- Ca4As2Te [Fd-3m, #227]: r2SCAN+rVV10 calculated minimum direct band gap with spin-orbit coupling 1.68 eV
- Ba2Ag2Te3 [C2/m, #12]: r2SCAN+rVV10 calculated minimum direct band gap with spin-orbit coupling 1.53 eV